DFT results

* La<sub>2</sub>GaN<sub>3</sub> (C2/c): HSE06 with spin-orbit coupling where it matters, over all directions average electron effective mass 0.89 m_0
* Ca<sub>4</sub>ZnO<sub>5</sub> (C2/m): r²SCAN, without spin-orbit coupling, over all directions average electron effective mass 0.46 m_0